First-principles data

initially clean Al(110) after adsorption of 1.1 F atoms per nm², 0.90 nm² supercell; r²SCAN+rVV10; broken back-bond count per simulation cell: 0.0
Cu₂O(100) with 5.6 bridging OH/nm² (model of native copper oxide), reaction [C4H9S]* + MoCl5 → Cl* + [C4H9S]MoCl4 at a full inhibitor layer of butanethiol (bound by BuSH + OH* → C4H9S* + H2O; 5.6 per nm²), less one molecule per cell,, 10 Pa gas pressure, 1.43 nm² cell; transition-state theory on r²SCAN+rVV10 (remark: not checked against measurements; from a constrained structure, not a true saddle; the products lie above the transition state; with estimated vibrations); log10(net TOF / s⁻¹) at 250 °C, without competing reactions: 1.4; log10(net TOF / s⁻¹) at 400 °C, without competing reactions: 2.6; log10(net TOF / s⁻¹) at 550 °C, without competing reactions: 1.9